We ran DFT-PBEsol on MoSiAs (space group P4/nmm) and found that its basal-plane ρλ is 12.28 10⁻¹⁶ Ω m², its ρλ product along [001] is 12.44 10⁻¹⁶ Ω m², its Poisson's ratio (Voigt–Reuss–Hill average) is 0.283, its longitudinal acoustic velocity (polycrystalline average) is 6.375 km/s, its isotropic aggregate VS is 3.506 km/s and its Debye temperature derived from elastic moduli is 470.9 K.
We ran DFT-r2SCAN on Ag3Ir (space group P-6m2) and found that its basal-plane ρλ is 7.067 10⁻¹⁶ Ω m² and its ρλ product along [001] is 16.85 10⁻¹⁶ Ω m².
When YGa2 (space group P6/mmm) is calculated with DFT-PBEsol, the basal-plane ρλ is 13.27 10⁻¹⁶ Ω m² and the ρλ product along [001] is 17.38 10⁻¹⁶ Ω m².
We ran DFT-PBEsol on body-centered cubic Ta (+1.5% biaxial strain in the (001) plane, other dimensions held) and found that its basal-plane ρλ is 4.320 10⁻¹⁶ Ω m², its ρλ product along [001] is 4.167 10⁻¹⁶ Ω m², its E(ε) − E(0) is 11.10 meV per atom and its average in-plane stress (σxx + σyy)/2 (tensile > 0) is 6.345 GPa.
We ran DFT-PBEsol on TaGaN2 (space group P3m1) (on the lattice of TaAlN2) and found that its basal-plane ρλ is 14.64 10⁻¹⁶ Ω m² and its ρλ product along [001] is 10.38 10⁻¹⁶ Ω m².
When beta-Sn (space group I4_1/amd) is calculated with DFT-PBEsol, the basal-plane ρλ is 7.687 10⁻¹⁶ Ω m² and the ρλ product along [001] is 9.226 10⁻¹⁶ Ω m².
We ran DFT-r2SCAN on TaTiSi (space group P3m1) and found that its basal-plane ρλ is 9.404 10⁻¹⁶ Ω m² and its ρλ product along [001] is 79.06 10⁻¹⁶ Ω m².
We ran PW91 on TiRhAl2 (space group P4/mmm) and found that its basal-plane ρλ is 8.812 10⁻¹⁶ Ω m² and its ρλ product along [001] is 15.78 10⁻¹⁶ Ω m².
We ran DFT-PBEsol on body-centered cubic Rb (+0.8% biaxial strain in the (111) plane) and found that its basal-plane ρλ is 25.00 10⁻¹⁶ Ω m², its ρλ product along [001] is 25.17 10⁻¹⁶ Ω m², its E(ε) − E(0) is 0.184 meV per atom and its average in-plane stress (σxx + σyy)/2 (tensile > 0) is 0.045 GPa.
We ran DFT-r2SCAN on body-centered tetragonal In (+1% biaxial strain in the (001) plane) and found that its basal-plane ρλ is 6.766 10⁻¹⁶ Ω m² and its ρλ product along [001] is 7.707 10⁻¹⁶ Ω m².
When γ-TiAl (space group P4/mmm) (+1.5% biaxial strain in the (001) plane) is calculated with DFT-PBEsol, the basal-plane ρλ is 8.162 10⁻¹⁶ Ω m², the ρλ product along [001] is 10.54 10⁻¹⁶ Ω m² and the average in-plane stress (σxx + σyy)/2 (tensile > 0) is 2.253 GPa.
We ran DFT-r2SCAN on AgAl3 (space group P-6m2) and found that its basal-plane ρλ is 8.060 10⁻¹⁶ Ω m² and its ρλ product along [001] is 8.096 10⁻¹⁶ Ω m².
We ran DFT-PBEsol on ε-HfH2 (-0.8% biaxial strain in the (001) plane) and found that its basal-plane ρλ is 19.04 10⁻¹⁶ Ω m², its ρλ product along [001] is 17.53 10⁻¹⁶ Ω m², its E(ε) − E(0) is 0.741 meV per atom and its average in-plane stress (σxx + σyy)/2 (tensile > 0) is -1.620 GPa.
When delta-TiN (+1.6% uniaxial strain along [111]) is calculated with optB88-vdW, the basal-plane ρλ is 6.016 10⁻¹⁶ Ω m², the ρλ product along [001] is 6.363 10⁻¹⁶ Ω m², the E(ε) − E(0) is 2.867 meV per atom and the applied uniaxial stress (σ > 0 for tension) is 6.373 GPa.
We ran DFT-r2SCAN on fcc Ir (-1.5% biaxial strain in the (001) plane) and found that its basal-plane ρλ is 3.746 10⁻¹⁶ Ω m², its ρλ product along [001] is 3.480 10⁻¹⁶ Ω m², its E(ε) − E(0) is 14.69 meV per atom and its average in-plane stress (σxx + σyy)/2 (tensile > 0) is -11.36 GPa.
We ran DFT-PBEsol on WGeC2 (space group R3m) (on the lattice of WSiC2) and found that its basal-plane ρλ is 12.70 10⁻¹⁶ Ω m² and its ρλ product along [001] is 20.18 10⁻¹⁶ Ω m².
We ran DFT-PBEsol on Cu (space group Fm-3m) (-2.25% biaxial strain in the (001) plane, other dimensions held) and found that its basal-plane ρλ is 6.321 10⁻¹⁶ Ω m², its ρλ product along [001] is 6.254 10⁻¹⁶ Ω m² and its average in-plane stress (σxx + σyy)/2 (tensile > 0) is -9.378 GPa.
We ran r2SCAN+rVV10 on SrAlGe (space group P-6m2) and found that its basal-plane ρλ is 17.30 10⁻¹⁶ Ω m² and its ρλ product along [001] is 26.96 10⁻¹⁶ Ω m².
When kotulskite (PdTe) (space group P6_3/mmc) (+1.5% biaxial strain in the (0001) plane) is calculated with DFT-PBEsol, the basal-plane ρλ is 11.43 10⁻¹⁶ Ω m², the ρλ product along [001] is 6.928 10⁻¹⁶ Ω m², the E(ε) − E(0) is 5.280 meV per atom and the average in-plane stress (σxx + σyy)/2 (tensile > 0) is 2.680 GPa.
We ran DFT-PBEsol on HfTa2C3 (space group P-3m1) and found that its basal-plane ρλ is 10.22 10⁻¹⁶ Ω m², its ρλ product along [001] is 10.90 10⁻¹⁶ Ω m², its Poisson's ratio (Voigt–Reuss–Hill average) is 0.208, its longitudinal acoustic velocity (polycrystalline average) is 6.602 km/s, its isotropic aggregate VS is 4.009 km/s and its Debye temperature derived from elastic moduli is 587.4 K.
When TiMoC (space group P3m1) is calculated with DFT-PBEsol, the basal-plane ρλ is 19.07 10⁻¹⁶ Ω m² and the ρλ product along [001] is 17.74 10⁻¹⁶ Ω m².
When hcp Mg (space group P6_3/mmc) (+1.5% biaxial strain in the (0001) plane, other dimensions held) is calculated with DFT-PBEsol, the basal-plane ρλ is 9.692 10⁻¹⁶ Ω m², the ρλ product along [001] is 9.176 10⁻¹⁶ Ω m², the E(ε) − E(0) is 2.854 meV per atom and the average in-plane stress (σxx + σyy)/2 (tensile > 0) is 1.272 GPa.
When NiAs-type NiS (at 15 GPa) is calculated with DFT-PBE, the basal-plane ρλ is 14.63 10⁻¹⁶ Ω m² and the ρλ product along [001] is 7.392 10⁻¹⁶ Ω m².
We ran DFT-PBEsol on InAg2Sb (space group P-6m2) and found that its basal-plane ρλ is 11.21 10⁻¹⁶ Ω m² and its ρλ product along [001] is 16.16 10⁻¹⁶ Ω m².